Compound & Symmetry & System & Theory & Remark & Heat of formation [eV atom⁻¹] & lab value \\
\hline
AgCuNiSn & Pm, #6 & - & PET-OMat-S (machine-learned potential) & - & 0.03 & - \\
ZrWC2 & P-6m2, #187 & - & WC & doubtful: it includes the strain energy of another functional's geometry & -0.20 & - \\
HfPtSe4 & - & freestanding sheet & PET-MAD-S 1.6+D3(BJ) (machine-learned potential) & - & -0.88 & - \\
Sr2HfRuO6 & I4/m, #87 & - & DFT-PBE & - & -2.76 & - \\
matlockite-type BaFCl & P4/nmm & - & PET-MAD-S 1.6 (machine-learned potential) & - & -3.67 & - \\
Na4CrSO8 & Amm2, #38 & - & DFT-PBEsol & - & -1.94 & - \\
alpha-quartz GeO2 & P3121, #152 & - & SevenNet-l3i5 (machine-learned potential) & - & -1.61 & formation enthalpy = -1.908 eV/atom (hexagonal, 298 K) \\
WMo2C3 & P-6m2, #187 & - & DFT (r2SCAN) & - & -0.21 & - \\
MoSn2 & P6222, #180 & - & DFT (r2SCAN) & - & 0.22 & - \\
Ba3SrZr2O8 & Amm2, #38 & - & DFT-PBEsol & - & -3.22 & - \\
Si5C7 & Cm, #8 & - & DFT-PBEsol & - & 0.40 & - \\
Bi4Sb2S9 & - & sheet & DFT-PBEsol & - & -0.33 & - \\
Ga5N2P2As & R3m, #160 & - & DFT (r2SCAN) & doubtful: it includes the strain energy of another functional's geometry & -0.25 & - \\
CsKPO3F & Pnma & - & LAK & doubtful: it includes the strain energy of another functional's geometry & -2.66 & - \\
Zr2TeSe3 & - & sheet & MACE-MPA-0 (machine-learned potential) & - & -1.23 & - \\
In2CS & R3m & - & DFT (LDA) & doubtful: it includes the strain energy of another functional's geometry & 0.26 & - \\
LuOF & R-3m, #166 & - & PBEsol+D3(BJ) & - & -4.02 & - \\
In3NPAs & Cm, #8 & - & MACE-MPA-0+D3(BJ) (machine-learned potential) & - & -0.07 & - \\
WMo3N4 & P-3m1 & - & MACE-MPA-0 (machine-learned potential) & - & -0.37 & - \\
rhombohedral perovskite LaAlO3 & - & - & DFT-PBEsol & - & -3.45 & formation enthalpy = -1801.6 kJ/mol, or -3.7345 eV/atom (perovskite, 298 K) \\
HfZrI8 & P2 & - & DFT (r2SCAN) & doubtful: it includes the strain energy of another functional's geometry & -1.27 & - \\
Na2Au & I4/mcm & - & DFT-PBE & - & -0.28 & - \\
WMoN & R3m & - & DFT (r2SCAN) & doubtful: it includes the strain energy of another functional's geometry & -0.24 & - \\
MoIr3 & Pm-3m, #221 & - & PET-MAD-S 1.6 (machine-learned potential) & - & -0.28 & - \\
TaNbN2 & Imm2, #44 & - & DFT-PBE & doubtful: it includes the strain energy of another functional's geometry & -1.35 & - \\
HgZn3Se4 & Cm, #8 & - & PET-MAD-S 1.6 (machine-learned potential) & - & -0.69 & - \\
YAl5N6 & C2/m, #12 & - & DFT-PBE & - & -1.14 & - \\
In4GaSb5 & I-4m2, #119 & - & MACE-MPA-0 (machine-learned potential) & - & -0.12 & - \\
SnSi5C6 & Pm, #6 & - & PET-MAD-S 1.6 (machine-learned potential) & - & -0.08 & - \\
Sc2AlInN4 & Cmmm, #65 & - & DFT-PBE & - & -1.08 & - \\
InGaN2 & I-42d, #122 & - & MACE-MPA-0 (machine-learned potential) & - & -0.22 & - \\
Si2CGe & R3m, #160 & - & MACE-MPA-0 (machine-learned potential) & - & 0.26 & - \\